{"compound": "PtCo7As16O48", "space_group": "C2/m, no. 12", "method": "r²SCAN+U", "bulk modulus K [GPa]": 163}